Computed values

- ZrTi2NbN4 in P2/m: PBEsol E<sub>form</sub> -1.75 eV atom⁻¹
- ordered In<sub>0.5</sub>Ga<sub>0.5</sub>S in #186: PBE+D3 E<sub>form</sub> -0.63 eV atom⁻¹
- Ti<sub>6</sub>BSn<sub>2</sub> in #189: PBE a-axis length 7.162 Å, c-axis lattice parameter 3.444 Å, theoretical density 5.812 g/cc, average nearest-neighbor distance ⟨d<sub>NN</sub>⟩ 2.551 Å
- NaLi<sub>2</sub>CuS<sub>2</sub> in #187: PBE V/N 16.0 Å^3/atom
- ordered CuIn<sub>0.5</sub>Al<sub>0.5</sub>O<sub>2</sub> in #12, under uniaxial strain of +0.5% in the [100] direction: r2SCAN+D3(BJ) computed lowest direct band-gap energy E<sub>dir</sub> 1.523 eV
- WMoS4 in P-6m2: LDA hole eff. mass (directional harmonic avg.) 0.669 m_e
- ordered Ga<sub>0.2</sub>Al<sub>0.8</sub>As in #44, +1% axial strain along [001] at fixed cross-section: LDA min. optical phonon freq. at Γ (imag. as negative) 67.86 cm^-1, ε<sub>∞</sub> (isotropic average) 10.28, n<sub>avg</sub> (long-wavelength limit, mean over directions) 3.205
- Ga<sub>6</sub>Se<sub>5</sub>S, 2D slab: GLLB-SC computed lowest direct band-gap energy E<sub>dir</sub> 3.147 eV